DFT results

With HSE06, we obtain for LaPdSiGe (space group Amm2) a theoretical E_gap of 0.00 eV. Calculations on tetragonal Ga2AgSc2 (space group P4/mbm) with LDA yield a theoretical E_gap of 0.00 eV. Calculations on the (11-20) face of trigonal Al3Cu2Ag3 (space group P3m1) (7.1 Å slab) with HSE06 yield a theoretical E_gap of 0.00 eV. With HSE12+SOC, we obtain for the (100) surface of VIr5 (space group Cmmm) (5.7 Å film) a theoretical E_gap of 0.00 eV. With v2-sregTM, we obtain for the (110) face of tetragonal Al3Pt2Rh (space group P4/mmm) (4.1 Å slab) a theoretical E_gap of 0.00 eV. With r2SCAN, we obtain for the (100) surface of SrAgIn2Sn (space group I4mm) (6.9 Å film) a theoretical E_gap of 0.00 eV. With HSE06, we obtain for orthorhombic Hg3AgNb6 (space group Amm2) a theoretical E_gap of 0.00 eV. With HSE06, we obtain for the (010) face of orthorhombic VAgK2S4 (space group Fddd) (12.8 Å slab) a theoretical E_gap of 1.92 eV.